DFT results

Task: estimate the r2SCAN result for ReSi2 (space group P6_222).
Answer: D_calc 10.25 g/cc, energy relative to the most stable decomposition products 336 meV/atom, atomisation energy per atom 5.68 eV atom⁻¹ and N(E_F) 0.29 per eV per atom
In experiments on ReSi2 (tetragonal, I4/mmm), the density is 10.66 g/cm³.

Task: estimate the r2SCAN result for HfBeBC (space group P-3m1).
Answer: D_calc 9.23 g/cc, energy relative to the most stable decomposition products 79 meV/atom, atomisation energy per atom 6.69 eV atom⁻¹ and N(E_F) 0.22 per eV per atom

Task: estimate the r2SCAN result for AuCdTb11Ge11O42 (space group P-3m1).
Answer: E_f -2.65 eV atom⁻¹

Q: What does AMSET without the carriers' screening of phonons (r²SCAN's bands fitted to HSE06's, with spin-orbit coupling) give for full-Heusler BiAuSr2 (temperature: 600, bands: hse06, carriers: electrons, doping: 19)?
A: The POP share of the total electron scattering rate at 600 K (pure crystal) is 89 %, the electron POP scattering rate at 600 K (undoped crystal) is 38.9 per ps and the AMSET-predicted Seebeck coefficient α at 600 K for 10¹⁹ cm⁻³ electron doping is -379 μV/K.

Task: estimate the r2SCAN result for the (100) facet of GaLu3N (space group Pm-3m).
Answer: E_surf 1.23 J/m^2

Task: estimate the r²SCAN+rVV10 result for ScAgS2 (space group R3m).
Answer: bulk modulus B_0 76 GPa

Q: What does a fit to the RPA's screening (on r²SCAN's bands) give for Ba3PbS4 (space group Pm-3m)?
A: The screening parameter is 1.19 Å⁻¹.

Task: estimate the optB86b-vdW result for Al3GaZn2 (space group Cmcm).
Answer: E_f 0.04 eV atom⁻¹

Q: What does r²SCAN+rVV10 give for the (102) facet of AlAuZn2Te4 (space group I-42m)?
A: The ionization potential (IP) is 5.32 eV.

Task: estimate the r2SCAN result for Ni4YP2 (space group P4_2/mnm).
Answer: V/N 12.7 Å³ per atom

Q: What does Boltzmann transport at a constant relaxation time (r²SCAN's bands fitted to HSE06's, with spin-orbit coupling) give for WSi2 (space group Cccm)?
A: The p-type Fermi surface complexity factor N_v*K* at 10²⁰ cm⁻³ and 600 K is 1.6.

Task: estimate the r²SCAN, of the electrons alone, at long wavelengths result for TaKO3 (space group Pm-3m).
Answer: Δn 0.000 and refractive index (RI) 2.215
Measurements on it find a refractive index of 2.24 (cubic perovskite, at 633 nm, 298 K).

Q: What does HSE06 give for Al2WC2 (space group P6_3/mmc)?
A: The magnetic moment per atom is 0.00 μ_B/atom.

Q: What does r²SCAN, from the Fermi surface give for ZrHf3N4 (space group Pm-3m)?
A: The average unscreened plasma frequency is 9.06 eV.

Task: estimate the r2SCAN result for Zn3CdS4 (space group P-43m).
Answer: V/N 20.9 Å³ per atom

Task: estimate the r2SCAN result for the (10-14) surface of Mg2PbN (space group R-3m).
Answer: E_vac − E_F 3.87 eV